Computed values

aminated monoclinic HfO2(001), with 3.8 bridging NH2 and 3.8 bridging OH per nm², surface Hf atom (bonded to 6 O and N, and to F of the adsorbate; 1.5 Å below the adsorbate-free surface's top heavy atom) beside intact adsorbed BF3, coverage 0.95 per nm²
functional: PBEsol ΔSCF on r2SCAN+rVV10 geometries
remark: its lab check passed, but had no case like this; the surface is metastable, as it has a lower form; its calibration, in a metal, may not carry over; less sure for a transition metal in a compound
core-level Hf 4f7/2 binding energy (from the vacuum level of the adsorbate-free surface, calibrated to one measured line): 20.78 eV